Simulation summary

Calculations on the (100) surface of Eu3InN (Pm-3m) with r²SCAN yield a surface energy of 0.7 J/m².